Calculated properties

Task: estimate the PET-OMAD-S (machine-learned potential) result for high quartz (SiO₂).
Answer: energy per atom referenced to the C2/c structure 7.37 meV/atom